[r²SCAN] LaPt2Pb in P63/mmc: bulk modulus B_0 = 106 GPa
[r2SCAN+rVV10] MoBr₃ (molybdenum tribromide) in P6₃/mcm: largest local moment = 1.96 Bohr magnetons, magnetization = 0.00 T, energy of the lowest non-ferromagnetic order relative to the ferromagnetic state = -155.6 meV per magnetic atom
[r²SCAN] Li₄CrMn₂P₃ in C2/m: largest local moment = 3.80 Bohr magnetons, magnetization = 0.00 T, energy of the lowest non-ferromagnetic order relative to the ferromagnetic state = -513 meV per magnetic atom
[HSE] CaBi3O4Br3 in I4mm: calculated minimum vertical gap between the valence and conduction bands = 1.89 eV
[HSE] RbCuFeF₇ in Amm2: E_g^HSE06 = 3.10 eV
[r²SCAN] Zr3N4 in P4/mmm: largest local moment = 0.12 Bohr magnetons, magnetization = 0.02 T, magnitude of the spin polarisation P at the Fermi energy = 79 %, energy of the lowest non-ferromagnetic order relative to the ferromagnetic state = 4 meV per magnetic atom
[r²SCAN] BaBe₂(BO₃)₂ in C2/m: energy above the convex hull of competing phases = 11 meV per atom
[r²SCAN] BaMnAs₂ in P2₁/m: average volume per atom = 25.7 Å3/atom
[r2SCAN+U+rVV10] CoF2·2H2O in Imm2: crystal density = 3.17 g cm⁻³, energy above the convex hull of competing phases = 35 meV per atom
[r²SCAN] Ti₃NbC₄ in I4/mmm: crystal density = 5.66 g cm⁻³, energy above the convex hull of competing phases = -1 meV per atom, cohesive energy E_c = 7.29 eV per atom, density of states at the Fermi level = 0.23 per eV per atom
[r²SCAN] BaPtP in P-6m2: heat of formation = -1.19 eV per atom
[GGA-PBE] CrCoB2 in Pmmn: net magnetic moment μ = 0.00 μB/atom